First-principles data

Crystal, Symmetry, Case, Theory, Remark, Result
wurtzite AlN, P63mc, "Zn on Al's site next to a vacancy of N, charge +1, spin 1/2, about Cs symmetry, nucleus: Al with 4 N at 1.87 to 1.92 Å, 2.99 Å from the atom with the most spin, mean of 2 alike", HSE06, "the sign means little, as η is near 1", ²⁷Al CQ -3.17 MHz; nuclear quadrupole coupling asymmetry η 0.91
theta-Al2O3, -, "F substitutional on O complexed with a F substitutional on O, charge -1, spin 1/2, on the O site with 3 Al at a mean 1.83 Å and the O site with 3 Al at a mean 1.79 Å, about C1 symmetry, nucleus: Al with 2 O at 1.83 to 1.87 Å, 1 F at 1.98 Å and 1 Al at 2.46 Å, with the most spin", r2SCAN on HSE06 geometries, "the sign means little, as η is near 1", ²⁷Al CQ 18.7 MHz